First-principles data

| formula | symmetry | functional | static dielectric constant ε_0 |
|---|---|---|---|
| SrGeTeO6 | P312 | DFT-r2SCAN | 9.0 |